First-principles data

* wurtzite AlN, defect pair of Ti at the Al position and Si at the Al position, charge +1, spin 1/2, about C1 symmetry, nucleus: Al with 4 N at 1.88 to 1.90 Å, 3.02 Å from the atom with the most spin: r²SCAN on HSE06 geometries N↑ − N↓ in the atom's Voronoi cell 0.005 electrons
* 4H-SiC, defect pair of Be at the Si position and B at the C position, 4H polytype, charge -2, spin 1/2, on the hexagonal site of Si and the quasi-cubic site of C, about Cs symmetry, nucleus: C with 3 Si at 1.84 Å and 1 Be at 1.85 Å, 3.13 Å from the atom with the most spin: r²SCAN on HSE06 geometries N↑ − N↓ in the atom's Voronoi cell 0.028 electrons
* hexagonal La2O3 (P-3m1), Hf on La's site next to a vacancy of O, charge -2, spin 3/2, on the O site with 4 La at a mean 2.39 Å, about C3v symmetry, nucleus: La with 6 O at 2.39 to 2.97 Å, with the most spin, mean of 3 alike: PBEsol on HSE06 geometries (remark: the ground state is unsure) N↑ − N↓ in the atom's Voronoi cell 0.424 electrons
* orthorhombic Hf1 O2 (Pca2<sub>1</sub>), defect pair of Si at the Hf position and Sc at the Hf position, charge -2, spin 1/2, about C1 symmetry, nucleus: Si with 3 O at 1.68 to 1.70 Å, part of the defect and with the most spin: HSE06 (remark: the electron may be partly the host's own) N↑ − N↓ in the atom's Voronoi cell 0.604 electrons, s-orbital spin population in the atom's PAW sphere 0.180 electrons, net p-electron spin within the atom's projector augmented-wave sphere 0.171 electrons, N<sub>d</sub>↑ − N<sub>d</sub>↓ in the atom's PAW sphere 0.008 electrons
* alpha-Al<sub>2</sub>O<sub>3</sub> (R-3c), Au at the Al position, charge +1, spin 1/2, about C1 symmetry, nucleus: Au with 6 O at 1.97 to 2.16 Å, part of the defect and with the most spin: PBEsol on HSE06 geometries N↑ − N↓ in the atom's Voronoi cell 0.386 electrons
* cubic Y<sub>2</sub>O<sub>3</sub> (Ia-3), defect pair of N at the O position and Al at the Y position, charge +2, spin 1/2, on the Y site with 6 O at a mean 2.28 Å, about C1 symmetry, nucleus: Y with 6 O at 2.19 to 2.44 Å, 3.35 Å from the atom with the most spin: DD-PBE0 on HSE06 geometries N↑ − N↓ in the atom's Voronoi cell 0.006 electrons
* diamond-cubic Ge, defect pair of a F interstitial and the vacancy, at the measured lattice, charge -1, spin 1, about Cs symmetry, nucleus: Ge with 4 Ge at 2.45 Å, 2.45 Å from the atom with the most spin, mean of 2 alike: HSE06 (remark: the ground state is unsure; probably depends on the cell's size) N↑ − N↓ in the atom's Voronoi cell 0.049 electrons, s-orbital spin population in the atom's PAW sphere 0.003 electrons, net p-electron spin within the atom's projector augmented-wave sphere 0.019 electrons, N<sub>d</sub>↑ − N<sub>d</sub>↓ in the atom's PAW sphere 0.003 electrons
* rutile SnO<sub>2</sub>, Pt at the Sn position, charge +1, spin 1/2, about D2h symmetry, nucleus: Sn with 6 O at 2.06 to 2.08 Å, 3.2 Å from the atom with the most spin, mean of 2 alike: DD-PBE0 on HSE06 geometries N↑ − N↓ in the atom's Voronoi cell -0.001 electrons